Calculated properties

Q: What does r2SCAN, for one domain at 0 K give for BeMgO<sub>4</sub>Zn<sub>2</sub> (I-42m, #121)?
A: The size of the longitudinal piezoelectric coefficient d along c is 0.0 pC/N.

Task: estimate the HSE06 result for Y2ReO5 (I4/m).
Answer: calculated least direct gap 2.04 eV and calculated band gap with spin-orbit coupling 1.90 eV

Q: What does PBEsol give for Sn4WO11 (P-1)?
A: The bulk modulus is 149 GPa.

Q: What does r2SCAN give for CoSc<sub>2</sub> (I4/mcm, #140)?
A: The shear modulus is 12 GPa and the Young's modulus is 35 GPa.

Q: What does r2SCAN+rVV10 give for Au<sub>2</sub>Zn<sub>3</sub> (Cmcm, #63)?
A: The density is 12.99 g/cm³, the energy above competing phases is -3 meV/atom, the cohesive energy is 2.75 eV/atom and the states at Fermi level is 0.22 per eV per atom.

Q: What does r2SCAN give for F<sub>3</sub>GeRb (Pna2<sub>1</sub>, #33)?
A: The formation energy is -2.63 eV per atom.

Task: estimate the isotropic Eliashberg theory in r2SCAN result for YO (R-3m).
Answer: superconducting temperature by isotropic Eliashberg theory 0.0 K

Task: estimate the PBEsol result for FeInSc<sub>6</sub>Te (P-6, #174).
Answer: volume 21.1 Å³ per atom

Task: estimate the r2SCAN result for the (111) facet of lutetium dodecaboride (LuB<sub>12</sub>) (Fm-3m, #225).
Answer: surface energy 3.11 J/m²

Q: What does r2SCAN give for Al<sub>2</sub>LuO<sub>6</sub>Sc (P2<sub>1</sub>/m, #11)?
A: The volume is 9.6 Å³ per atom.

Task: estimate the Meep, on r2SCAN with the gap of HSE06 result for Au<sub>2</sub>MgO<sub>4</sub> (C222<sub>1</sub>, #20).
Answer: wire-grid extinction ratio at 193 nm 21.0 dB and wire-grid transmittance at 193 nm 28 %

Q: What does r2SCAN give for the (10-1) surface of MgAl3GeN5 (P21)?
A: The surface energy is 2.16 J/m².